First-principles data

LDA predicts that Tl2Te5 (space group C2/c) (remark: doubtful: it includes the strain energy of another functional's geometry) has a formation energy from the elements of 0.0 eV atom⁻¹.